First-principles data

compound, case, method, remark, result
"initially bare Ag(111), after adsorbing 6.9 I per nm²", "removal of one surface atom as Ag(g), 0.86 nm² cell", r2SCAN+rVV10, "not checked against measurements; a rebuilt layer, which a real surface needn't reach; an upper bound", "E_removal (easiest site found, any ligands from the surface) 3.25 eV"
aqueous-phase water attack that cleaves the Si-C bond of a low-k carbon-doped oxide model (the Si(OSiH3)3-CH3 cluster), "associative route in pure H₂O, 3 explicit waters in addition to the reactants", PBE0-D3(BJ)/SMD//B3LYP-D4, this method missed its lab check; the change with temperature is unreliable, log10 of the pseudo-first-order Eyring rate constant per bond in s⁻¹ at 80 °C in pure water -18.4; log10 of the pseudo-first-order Eyring rate constant per bond in s⁻¹ at 160 °C in pure water -14.5